Calculated properties

As2 Bi3 La6 Sb1 [C2/m], +1% biaxial strain in the (010) plane by PET-MAD-S 1.6 (machine-learned potential) => average volume per atom 34.3 Å³/atom
Be2 S1 Te3 Zn2 [Pmm2], at 1.5 GPa by B1WC => lowest photon energy hν with α ≥ 10 μm⁻¹ 3.686 eV, power reflection coefficient at 589 nm 21.86 %, n(589 nm) 2.756, extinction coefficient k at 589 nm 0.000, n(193 nm) 2.228, extinction coefficient k at 193 nm 2.783
Hf1 Mg1 Pd2 [Cmmm] by PET-MAD-S 1.6 (machine-learned potential) => bulk modulus B 102 GPa
C1 Cl1 La1 N2 [P21/m], -3.6% biaxial strain in the (001) plane, other dimensions held by HSE06@PBE => theoretical electronic band gap 4.97 eV
S1 Se5 Sn2 Zr1 [P3m1] by BEEF-vdW (remark: doubtful: it includes the strain energy of another functional's geometry) => ΔHf -0.69 eV per atom
K1 Se2 V1 [P63/mmc] by MS2 (remark: doubtful: it includes the strain energy of another functional's geometry) => ΔHf -0.88 eV per atom
Ag1 Ba1 Hf1 Li1 S4 [P-42c] by r2SCAN meta-GGA => conduction-band effective mass 0.81 m_0
Ag5 Se1 Te2 [C2/c] by DFT (PBEsol) => average volume per atom 24.6 Å³/atom